Calculated properties

Formula	Symmetry	System	Theory	Electron affinity χ [eV]
Cd1 S2 Zn1	R3m, No. 160	(11-20) surface, 3.9-Å-thick slab	DFT (PBEsol)	3.67